First-principles data

We ran DFT-r2SCAN on K2Hg2STeSe [Cm] and found that its calculated smallest valence-to-conduction band gap at the same k-point is 0.945 eV.